{"formula": "gas-phase reaction AlEt3(C2H4) → AlEt3 + C2H4", "xc": "PBE0-D3(BJ)", "remark": "a ligand is only loosely held", "shortest Al-C bond to the ligand that leaves, measured in the reactant before dissociation [Å]": 2.602, "d_max(Al-C) to the leaving ligand in the reactant [Å]": 2.609, "cumulative Wiberg-Mayer bond order of the leaving ligand to the remaining fragment": 0.27, "QTAIM charge of the leaving ligand in the reactant [e]": 0.00, "vertical bond dissociation energy, electronic energy only [kJ mol⁻¹]": 59}
{"formula": "gas-phase reaction AlCpCl2 → AlCl2 + Cp", "xc": "PBE0-D3(BJ)", "shortest Al-C bond to the ligand that leaves, measured in the reactant before dissociation [Å]": 2.206, "d_max(Al-C) to the leaving ligand in the reactant [Å]": 2.225, "cumulative Wiberg-Mayer bond order of the leaving ligand to the remaining fragment": 1.08, "QTAIM charge of the leaving ligand in the reactant [e]": -0.77, "vertical bond dissociation energy, electronic energy only [kJ mol⁻¹]": 369}